When Ni2CdIn2 (P-3m1) is calculated with DFT-r2SCAN, the formation energy is -0.13 eV/atom.